First-principles data

crystal; symmetry; system; method; remark; ionization potential (IP) [eV]
LaNbO4; I41/a; (101) surface, 4.9 Å film; HSE12s; -; 7.98
monoclinic BaMoO4 (barium molybdate); P2_1/m; (001) face, 14.9 Å film; HISS+SOC; -; 7.35
CrSiTe3; R-3; sheet, 1 layer; DFT-LDA; -; 5.21
TeAsCl; -; 2D form; HSE06 hybrid DFT; doubtful; 7.49
rhombohedral K2HF (10-10) surface; R-3m; 6.7 Å film; WC; -; 2.78
orthorhombic CaSn2Te3 (001) surface; Immm; 13.4 Å film; DFT-LDA; -; 4.95
trigonal Ca2MgO3 (11-20) surface; P-3m1; 9.7 Å film; r2SCAN+D3(BJ); -; 4.00
monoclinic Bi3PS3 (010) surface; P2_1/m; 10.2 Å film; HSE06 hybrid DFT; -; 4.96
rhombohedral YBr3 (yttrium bromide); R-3; 2D form, 3 layers; HISS; -; 8.74
InAl2BAs4; R3m; (11-20) surface, 9.8 Å film; r2SCAN meta-GGA; -; 4.99
Fr2NaFeCl6; Fm-3m; (110) surface, 14.6 Å film; r2SCAN meta-GGA; -; 6.65
monoclinic SnSe5; C2/m; 2D form, 1 layer; r2SCAN meta-GGA; -; 6.03
orthorhombic BeZnS2 (010) surface; Pmc2_1; 12.5 Å film; HSE06 hybrid DFT; -; 6.63
wurtzite-derived beryllium silicon nitride (100) surface; -; 12.4 Å film; SCAN; -; 5.97
orthorhombic LiCaBi (100) surface; Pnma; 3.8 Å film; r2SCAN meta-GGA; -; 3.05
YScAl2N4; R3m; (11-20) surface, 7.8 Å film; rev-vdW-DF2; -; 3.83
tetragonal Cs2SbOF5 (100) surface; I4mm; 9.5 Å film; DFT (PBEsol); -; 6.15
pyroxene-type BiGaO3 (001) surface; -; 5.0 Å film; r2SCAN+SOC; -; 5.37
cubic Cs2KIrF6 (110) surface; Fm-3m; 6.4 Å film; HSE06 hybrid DFT; -; 4.79
GaBNP; -; sheet; optPBE-vdW; -; 5.55
monoclinic GeO2; P21/c; (001) surface, 4.4 Å film; HSE06 hybrid DFT; -; 8.18
rhombohedral Ga2SeS; R3m; 2D form, 2 layers; rev-vdW-DF2; doubtful; 5.65
FrNa2AsS4; I-42m; (100) surface, 3.6 Å film; r2SCAN+D3(BJ); -; 5.61
rhombohedral Sc2Te3 (scandium(III) telluride); R-3c; (0001) face, 6.6 Å film; r2SCAN meta-GGA; -; 4.91